{"formula": "orthorhombic In2GaAl2B3P8", "sg": "P222", "xc": "HSE06", "remark": "doubtful: it includes the strain energy of another functional's geometry", "energy relative to the composition-weighted average of Ga3Al2B3P8 and In3Al2B3P8 in their P222 forms [meV per atom]": 11.40}